HSE06 run on GaN, N self-interstitial next to a substitutional Sc impurity at the Ga site, charge +1, spin 1, about Cs symmetry, nucleus: Ga with 4 N at 1.90 to 1.93 Å, 1.93 Å from the atom with the most spin (remark: the isotropic part lacks core polarization) finished: smallest-magnitude principal value of the ⁶⁹Ga hyperfine tensor = 25.4 MHz, ⁶⁹Ga A-tensor eigenvalue of intermediate magnitude = 26.0 MHz, largest-magnitude principal value of the ⁶⁹Ga hyperfine tensor = 66.8 MHz
PBEsol on HSE06 geometries run on tetragonal rutile SnO2, substitutional Sb impurity at the Sn site next to a substitutional Al impurity at the Sn site, charge +1, spin 1/2, about C1 symmetry, nucleus: Al with 6 O at 1.85 to 2.12 Å, part of the defect, 2.12 Å from the atom with the most spin finished: ²⁷Al quadrupolar coupling constant = -3.00 MHz, net spin within the atom's Voronoi cell = -0.006 electrons
HSE06-D3(BJ) on r²SCAN+rVV10 geometries run on bilayer of GaSe-type GaInS2 (S-Ga-In-S from the bottom) on ZrS2 in AbC CaaC stacking, stacking written from the bottom layer up, anion sites capitalized, lattice mismatch fully accommodated by strain (remark: not checked against measurements) finished: potential step (top vacuum minus bottom vacuum) = -358.4 mV
PBEsol on HSE06 geometries run on monoclinic ZrO2, substitutional W impurity at the Zr site, charge 0, spin 1, about C1 symmetry, nucleus: W with 7 O at 2.02 to 2.20 Å, part of the defect and with the most spin (remark: transition-metal guests' couplings missed their lab check; much of the isotropic part may be the PAW potential's error; the PAW potential made test molecules' isotropic parts too large; the orbital term is left out, and may be large; the isotropic part lacks core polarization) finished: ¹⁸³W isotropic hyperfine coupling constant = -104 MHz
RPBE-D3//r²SCAN+rVV10 run on hexafluoroacetylacetone (enol) adsorbed on hydroxylated monoclinic HfO2(001), with 7.6 bridging OH per nm², coverage 0.95 per nm², reacted: split into C5HO2F6 (on Hf) and H (on O), 1 O-H bond opened (remark: not checked against measurements; other products may be lower) finished: reactive adsorption energy from the gas (negative if exothermic) = -1.13 eV
r²SCAN ΔSCF on r²SCAN+rVV10 geometries run on α-cristobalite SiO2(101) with 4.9 single silanols per nm², Ta atom (in Cl3H2NTa; bonded to N and 3 Cl, and to 2 O of the surface) of the adsorbed product of the step O-TaCl4* + NH3 → O-TaCl3(NH2)* + HCl (earlier: TaCl5 binds at O-H and loses Cl as HCl), coverage 0.61 per nm² (remark: not checked against measurements; the product may have lower forms; less sure for a transition metal in a compound) finished: ΔEB(Ta 4f7/2) relative to Ta bound to 5 Cl in TaCl5(g) = -1.12 eV, ΔBE_initial(Ta 4f7/2) vs. Ta bonded to 5 Cl in TaCl5(g) = -0.56 eV, Ta 4f7/2 final-state shift (screening part only) vs. Ta bonded to 5 Cl in TaCl5(g) = -0.56 eV
PBEsol on rescaled r²SCAN geometries run on TaN (space group P-62m), cleavage on the (10-10) plane, ε-phase structure, cut between atomic planes 1.50 Å apart, with Ta and N outermost on one side and Ta on the other (remark: not checked against measurements; may be of another magnetic state; may depend on the slab's thickness) finished: relaxed cleavage energy (sum over both faces, 1×1 cell) = 6.68 J/m^2
HSE06 run on zinc-blende GaP (space group F-43m), Pd on Ga's site, net spin 3 μB at charge 0 and 2 μB at charge -1 (remark: the spin is unsure) finished: (0/−1) thermodynamic transition level above the valence band edge = 0.78 eV, (0/−1) thermodynamic transition level below the conduction band edge = 1.48 eV
r2SCAN run on additional tantalum atom in the amorphous Si2N2O matrix, defect charge 0, energetically preferred site of each cell, arithmetic mean over cells (remark: a learned potential made the glass; the guest binds to a flaw of the glass in some cells) finished: net spin moment = 1 μ_B
PBE0-D3(BJ) on r²SCAN+rVV10 geometries run on OSG (SiCOH) with one methyl group per three Si atoms (modeled as Si30C10O55H30), reaction Si-CH3 + CH3OH → Si-OCH3 + CH4 of one molecule with one Si-CH3 bond, one bond selected for low ETS, r = 1.83 Å, θ(Si–C–X) = 108°/112°/113°, nearest neighbors of attacked Si: 3 O and 1 C, of leaving C: 3 H and 1 Si (remark: the glass is a bond-switching model) finished: calculated band gap Eg at Γ of the pristine host (no molecule present) = 7.95 eV, calculated reactant-state energy gap of the cell at the Gamma point (molecule alongside) = 7.04 eV, calculated Γ-point band gap of the cell at the transition state = 7.09 eV, calculated Γ-point band gap of the product supercell = 7.72 eV
r²SCAN on r²SCAN+rVV10 geometries run on bare Ir(111), surface Ir atom (bonded to 9 Ir, and to Al of the adsorbate; level with the adsorbate-free surface's top heavy atom; one of 2 alike) beside the adsorbed product of the step AlMe2(OiPr) → AlMe(OiPr)* + Me*, coverage 0.98 per nm² (remark: the product may have lower forms) finished: Bader atomic charge q(Ir) in the electronic ground state = -0.49 e, final-state Bader charge of Ir, including the core-hole charge = -0.59 e
r²SCAN+rVV10 run on short-circuited TiN(111)/ZrO2(001)/TiN(111) capacitor with a polar Pca2_1 film and Ti-terminated electrodes, 8 cation planes thick, rock-salt TiN strained to fit the film, abrupt single-domain model, polarization counted from cubic fluorite, polarized from bottom to top, with one O moved from the film's outermost layer into the electrode at the top interface, one per 80 Å², neutral cell, planes counted from the interface that the polarization points away from (remark: not checked against measurements; an electrode reconstructed; the defect may be spread over several sites) finished: polar cation–anion offset (out of plane, cation plane no. 2) = 0.24 angstrom, polar cation–anion offset (out of plane, cation plane no. 3) = 0.26 angstrom, polar cation–anion offset (out of plane, cation plane no. 4) = 0.26 angstrom, polar cation–anion offset (out of plane, cation plane no. 5) = 0.26 angstrom, polar cation–anion offset (out of plane, cation plane no. 6) = 0.25 angstrom, polar cation–anion offset (out of plane, cation plane no. 7) = 0.22 angstrom